First-principles data

TlBeAlO4 in Pnma, No. 62 was studied in DFT-r2SCAN, where its net magnetic moment μ equals 0.00 μB per atom.
The (001) surface plane of ZrWMo in Imma, No. 74 was studied in DFT-r2SCAN, where its surface energy per unit area equals 3.07 J/m^2.
Within DFT-r2SCAN, ordered W0.875Mo0.125 in Im-3m, No. 229 is found to have a net magnetic moment μ of 0.00 μB per atom.
Within DFT-r2SCAN, RbNa9Pt14Cu5Au in C2/m is found to have a compression modulus of 111 GPa.
Within r2SCAN+D4, BiCu2AsS4 in Pmn2_1, No. 31 is found to have a mean atomic volume of 20.2 Å³/atom.
Within DFT-r2SCAN, BaSc2Te4 in P2/m, No. 10 is found to have a mass density of 4.85 g/cm³, an E_compound − E_competing phases of 44 meV/atom and a cohesive energy (E_coh) of 4.35 eV atom⁻¹.
Within DFT-r2SCAN, Li9Co8Al19 in P-31m, No. 162 is found to have a net magnetic moment μ of 0.00 μB per atom.
Within DFT-r2SCAN, the (41-50) surface plane of Y6Pt7Zn in R-3, No. 148 is found to have a surface energy per unit area of 1.21 J/m^2.
The point defect V_N^× in Zn6Sc5N9 in R-3m, No. 166 was studied in DFT-r2SCAN, where its M_tot(with vacancy) − M_tot(pristine) equals 0.67 μ_B.
ZrRu3Al2 in Cmmm, No. 65 was studied in DFT-r2SCAN, where its E_form equals -0.72 eV atom⁻¹.
Zr3Be2Pb2Si2 in P-3m1 was studied in DFT-r2SCAN, where its E_form equals -0.54 eV atom⁻¹.
Within DFT-r2SCAN, the (001) surface plane of MnFe4Ga in P-1, No. 2 is found to have a WF of 3.79 eV.
Within r2SCAN+rVV10, the (110) surface plane of Be4Ga4SbAs3Te4 in P222_1, No. 17 is found to have an E_vac − E_VBM of 5.23 eV.
Within an estimate of Ce³⁺'s light (r2SCAN+U ΔSCF and a learned potential's force constants, scaled to measurement), Ba2LaAlO5 in Pbcm, No. 57 is found to have an est. Ce(III) 5d-to-4f transition energy in emission of 2.63 eV.
Within revTPSS, BiCuS in Pnma is found to have a mean atomic volume of 21.5 Å³/atom.
LiLaNi in Pnma, No. 62 was studied in DFT-r2SCAN, where its mean atomic volume equals 20.5 Å³/atom.
W9PoO28(O2) in P-1, No. 2 was studied in r2SCAN+U, where its net magnetic moment μ equals 0.00 μB per atom.
Y2SiPoO4 in Pbcm, No. 57 was studied in DFT-r2SCAN, where its net magnetic moment μ equals 0.00 μB per atom.
Within r2SCAN+rVV10, the (110) surface plane of MnIn23As8Se23Br in Cm, No. 8 (remark: may be polar) is found to have a surface energy per unit area of 0.62 J/m^2.
Rb6Li2Cu4Te3S3 in Amm2, No. 38 was studied in DFT-HSE06, where its calculated Eg (direct) equals 2.67 eV.
Within DFT-r2SCAN, Zr2IrPtAuHg in Amm2 is found to have a mass density of 14.60 g/cm³, an E_compound − E_competing phases of 82 meV/atom, a cohesive energy (E_coh) of 5.41 eV atom⁻¹ and a density of states at the Fermi level of 0.28 per eV per atom.
Within DFT-r2SCAN, the (001) surface of LaPd3Si in P4mm is found to have a surface energy per unit area of 1.20 J/m^2.
CaAl2O4 in Fd-3m, No. 227 was studied in G₀W₀@r2SCAN, where its calculated direct QP gap (G₀W₀+SOC) equals 7.48 eV and its calculated minimum direct gap minus fundamental gap from G0W0 with spin-orbit coupling equals 0.33 eV.
beta-Sr2SiO4 was studied in a search for hops corrected in HSE06 (with a learned potential, which alone relaxed some or all structures), where its HSE06 migration barrier of interstitial H along the lowest-energy path equals 0.61 eV.
Within DFT-r2SCAN, Ba21OSe6S8F12 in P31m is found to have a compression modulus of 45 GPa.
ZrSe2 in P6_3mc, No. 186 was studied in optB86b-vdW, where its net magnetic moment μ equals 0.00 μB per atom.
Within DFT-HSE06, Sr2Ca3V3O13 in P-6, No. 174 is found to have a calculated Eg (direct) of 3.79 eV and a calculated fundamental gap including spin–orbit effects of 3.77 eV.
Within r2SCAN+rVV10, the (11-20) surface plane of CdAlSbTe in R3m, No. 160 is found to have a surface energy per unit area of 0.53 J/m^2.
Within r2SCAN+rVV10, 2H-NbS2 is found to have an energy cost of exfoliation per unit area (ΔE_exf) of 22.9 meV/Å^2.
Nb2CoAl3 in R-3m, No. 166 was studied in DFT-r2SCAN, where its mass density equals 6.07 g/cm³, its E_compound − E_competing phases equals 30 meV/atom, its cohesive energy (E_coh) equals 5.19 eV atom⁻¹ and its density of states at the Fermi level equals 0.50 per eV per atom.
Fe2Ag3B in P2_1/m, No. 11 was studied in DFT-r2SCAN, where its compression modulus equals 130 GPa.
Within r2SCAN+rVV10, the (10-14) surface of NaNdS2 in R-3m (remark: 4f levels left out) is found to have an E_vac − E_VBM of 5.24 eV.